At the DFT (r2SCAN) level, V3Cr3BP2 (P-62m) (no spin) shows an enthalpy of formation of -0.62 eV per atom. At the r2SCAN+U level, LiFeCrVO7 (P1) shows an enthalpy of formation of -2.03 eV per atom. At the vdW-DF3-opt2 level, monoclinic CdSiTe3 (C2/m) shows an enthalpy of formation of -0.10 eV per atom. According to DFT-PBE, orthorhombic CrCs2S2 (Ibam) has an enthalpy of formation of -0.87 eV per atom. According to r2SCAN0, cubic SiO2 (Pn-3m) has an enthalpy of formation of -2.75 eV per atom. Experimentally, SiO2 (phase not stated) has a formation enthalpy of -910 kJ/mol (298 K). At the DFT (r2SCAN) level, W2Re3B2 (C2/c) shows an enthalpy of formation of -0.23 eV per atom. At the DFT (r2SCAN) level, hexagonal Y3Ge3Si2 (P-62m) shows an enthalpy of formation of -0.75 eV per atom. According to DFT-PBE, rhombohedral AlZnMn4Mo2 (R-3m) has an enthalpy of formation of -0.02 eV per atom.